Calculated properties

Crystal & Symmetry & System & Functional & Remark & Result \\
\hline
ordered InSe$_{0.5}$S$_{0.5}$ & P-6m2, No. 187 & - & LDA & doubtful: the gap is so narrow that the bands may be inverted & hole effective mass (harmonic mean over directions) 0.079 m_e \\
ordered TiSi$_{0.5}$Ge$_{0.5}$ & Pmma, No. 51 & +4.5% biaxial strain in the (100) plane & LDA & - & DOS within ~0.2 eV of E$_F$ 0.401 states/eV per atom; energy difference ΔE with respect to the unstrained lattice 25.44 meV atom⁻¹; average in-plane normal stress (+ tensile, − compressive) 5.757 GPa \\